At the r2SCAN level, orthorhombic ordered In₀.₂Ga₀.₈P₀.₄As₀.₆ (#44) (-3% [010] uniaxial strain, lateral dimensions fixed) shows a theoretical band gap of 1.22 eV.